DFT results

Crystal & Case & Functional & Remark & Infrared intensity per cell for polarization perpendicular to the surface [km/mol] \\
\hline
α-cristobalite SiO2(101) with 4.9 single silanols per nm² & band of the bend of CH bonded to two C and Hf (mixed with the C-C stretch of CH bonded to two C and Hf; the highest in wavenumber of 6 such; 2 modes per cell) at the reacting site after the step O-Hf(C5H5)(NMe2)2* → O-HfH(C5H5)(NMe2)* + MeN=CH2 (earlier: HfCp(NMe2)3 binds at O-H and loses NMe2 as HNMe2), 1.6 nm² cell & rev-vdW-DF2 & not checked against measurements; the product may have lower forms & 1.8 \\
H-covered Si(001)-2×1 & band of the twist of BH2 bonded to two Ge (one mode per cell) at the reacting site after the step BH3(g) + H* → BH2* + H2(g) (at a surface Ge atom next to Ge), 2.4 nm² cell & r2SCAN+rVV10 & not checked against measurements; this method's intensities are noisy on Si and Ge, and weak ones by twofold or more; the product may have lower forms & 0.1 \\